Calculated properties

Formula, System, Theory, Remark, "Ge 3d5/2 BE (vs. E_vac of the adsorbate-free surface, one-point calibration to experiment) [eV]", XPS chemical shift of Ge 3d5/2 from the substrate component [eV], Initial-state contribution to the substrate-referenced germanium 3d5/2 binding-energy shift [eV], Ge 3d5/2 core-level shift from the substrate line (final-state part only) [eV]
"bare Ge(100), with buckled dimers (p(2×2))", "surface Ge atom (bonded to H and 3 Ge; 0.5 Å below the adsorbate-free surface's top heavy atom) beside reacted H2Se (split into HSe (on Ge) and H (on Ge)), coverage 0.78 per nm²", r²SCAN ΔSCF on r²SCAN+rVV10 geometries, "its lab check passed, but had no case like this; a 3p hole stands in for the 3d one; other products may be lower", 34.03, 0.23, 0.08, 0.15